Calculated properties

CaPdAu₄ (Amm2, orthorhombic)
functional: HSE06
average DOS within approximately ±0.4 eV of the Fermi level: 0.237 states/eV per atom

Sc6BiAs2Se3 (C2/m)
functional: r2SCAN+SOC
average DOS within approximately ±0.4 eV of the Fermi level: 0.451 states/eV per atom

BaAl2Ge2 (Fmmm)
functional: PBEsol
average DOS within approximately ±0.4 eV of the Fermi level: 0.236 states/eV per atom

Ba₃Pd₃Zn₃GaSi₂ (Cm, monoclinic)
functional: r2SCAN
average DOS within approximately ±0.4 eV of the Fermi level: 0.535 states/eV per atom

BaCa3ZnAg (Imm2)
functional: optB86b-vdW
average DOS within approximately ±0.4 eV of the Fermi level: 0.900 states/eV per atom

Ti₈PbGe₃ (Imm2, orthorhombic), P = 7.5 GPa
functional: r2SCAN+SOC
average DOS within approximately ±0.4 eV of the Fermi level: 0.674 states/eV per atom

ordered Ba₂Sb₀.₇₅As₀.₂₅ (Amm2, orthorhombic)
functional: PBEsol
average DOS within approximately ±0.4 eV of the Fermi level: 0.723 states/eV per atom
largest normal-mode wavenumber at the simulation cell's Brillouin-zone center: 116.3 cm-1
Ba₂As–Ba₂Sb mixing energy (I4/mmm endmembers as reference): 7.139 meV per atom

Mg₂IrAl₃ (P6₃/mmc, hexagonal)
functional: r2SCAN
average DOS within approximately ±0.4 eV of the Fermi level: 0.373 states/eV per atom